DFT results

reaction Ru(PhEt)(chd)* → Ru(cyclo[CH2CHCHCHCHCH])(PhEt)* + H* on Ru(0001) precovered with 7.5 NH per nm², 1.59 nm² cell, PhEt: ethylbenzene, chd: 1,3-cyclohexadiene / r2SCAN+rVV10//rev-vdW-DF2 (remark: the same calculation in rev-vdW-DF2 missed its lab check on clean surfaces' barriers; any barrier to entering the layer is left out) / energy of the activated complex relative to the reactant in the gas phase: -0.49 eV
reaction Rh(acac)(cod)* → Rh(CH3C(O)CHC(CH2)O)(cod)* + H* on Rh(111) precovered with 2.5 CH3 per nm², 1.57 nm² cell, acac: acetylacetonate, cod: 1,5-cyclooctadiene / optB88-vdW//rev-vdW-DF2 (remark: the same calculation in rev-vdW-DF2 missed its lab check on clean surfaces' barriers; the search may have missed a lower arrangement of the layer; any barrier to entering the layer is left out) / energy of the activated complex relative to the reactant in the gas phase: -2.53 eV
*SiH3CH2CHCH2 → *CH2CHCH2 + *SiH3 on the Si-terminated (111) facet of CoSi2 / RPBE//rev-vdW-DF2 / energy of the activated complex relative to the reactant in the gas phase: 1.66 eV
Al(CH3)2Cl(a) → Al(CH3)Cl(a) + CH3(a) on the nickel (111) surface / r2SCAN+rVV10//rev-vdW-DF2 (remark: the same calculation in rev-vdW-DF2 missed its lab check; it probably has a faster way to split; the top lies below the separated reactants or products) / energy of the activated complex relative to the reactant in the gas phase: -1.88 eV
reaction Ir(acac)3* → Ir(CH3C(O)CC(CH3)O)(acac)2* + H* on Ir(111) precovered with 5.0 O per nm², 1.61 nm² cell, acac: acetylacetonate / r2SCAN+rVV10//rev-vdW-DF2 (remark: the same calculation in rev-vdW-DF2 missed its lab check on clean surfaces' barriers; any barrier to entering the layer is left out) / energy of the activated complex relative to the reactant in the gas phase: -1.96 eV
dissociation of adsorbed MoF6 into adsorbed MoF5 and F on H-precovered Mo(321) (10.8 H atoms per nm²), 1.11 nm² cell / r2SCAN+rVV10//rev-vdW-DF2 (remark: the same calculation in rev-vdW-DF2 missed its lab check on clean surfaces' barriers; further bonds break past the saddle) / energy of the activated complex relative to the reactant in the gas phase: -3.15 eV
hydrogen transfer to the surface (SiH3Cl* → SiH2Cl* + H*) on Si-terminated C54-TiSi2(111) with an initial Cl adatom density of 10.3 nm⁻², 1.36 nm² cell / rev-vdW-DF2 (remark: this method missed its lab check on clean surfaces' barriers; the layer has a lower arrangement that the search missed; the surface itself rearranges; counts from the reactant's rearranged layer; the top may be too high, as its layer is in a higher form than the reactant's; may include a further rebuilding of the surface) / energy of the activated complex relative to the reactant in the gas phase: 0.98 eV
the reaction SiCl4* → SiCl3* + Cl* on Si-terminated tetragonal MoSi2(112) precovered with 7.3 N per nm², 1.24 nm² cell / RPBE//rev-vdW-DF2 (remark: the layer has a lower arrangement that the search missed; the surface itself rearranges; may include a further rebuilding of the surface) / energy of the activated complex relative to the reactant in the gas phase: 1.31 eV / TS energy shift, covered minus clean surface, gas-referenced: -0.04 eV
reaction Cu(iPr-amd)* → Cu(CH3CH(CH2)NC(CH3)NCH(CH3)CH3)* + H* on Al-terminated θ-CuAl2(001) precovered with 3.8 CH3 per nm², 1.83 nm² cell, iPr-amd: N,N'-diisopropylacetamidinate / r2SCAN+rVV10//rev-vdW-DF2 (remark: the same calculation in rev-vdW-DF2 missed its lab check on clean surfaces' barriers; the surface itself rearranges; the search may have missed a lower arrangement of the layer) / energy of the activated complex relative to the reactant in the gas phase: -3.15 eV / TS energy shift, covered minus clean surface, gas-referenced: 0.06 eV
surface reaction SiI4_ads → SiI3_ads + I_ads on CoSi(100), Co/Si termination / RPBE//rev-vdW-DF2 (remark: further bonds break past the saddle) / energy of the activated complex relative to the reactant in the gas phase: -1.43 eV
the reaction Al(acac)(CH3)2* → Al(acac)(CH3)* + CH3* on Al/Ir-terminated IrAl(110), acac: acetylacetonate / optB88-vdW//rev-vdW-DF2 (remark: the same calculation in rev-vdW-DF2 missed its lab check) / energy of the activated complex relative to the reactant in the gas phase: -1.50 eV
H loss from adsorbed AlH(CH3)2 to give Al(CH3)2* and H* on the Al/Ni termination of NiAl(110) after preadsorption of 8.5 CO/nm², 0.94 nm² cell / r2SCAN+rVV10//rev-vdW-DF2 (remark: the same calculation in rev-vdW-DF2 missed its lab check on clean surfaces' barriers; any barrier to entering the layer is left out) / energy of the activated complex relative to the reactant in the gas phase: -0.79 eV
reaction Ta(N(CH3)2)5* → Ta(CH3NCH2)(N(CH3)2)4* + H* on Si-terminated TaSi2(10-12) / RPBE//rev-vdW-DF2 (remark: the barrier may be too low, as DFT didn't follow the whole path; the top lies below the separated reactants or products) / energy of the activated complex relative to the reactant in the gas phase: 0.64 eV
SiCl3I(ads) → SiCl2I(ads) + Cl(ads) on Si-terminated Mo3Si(110) / optB88-vdW//rev-vdW-DF2 (remark: the same calculation in rev-vdW-DF2 missed its lab check; DFT didn't follow the whole path) / energy of the activated complex relative to the reactant in the gas phase: -0.67 eV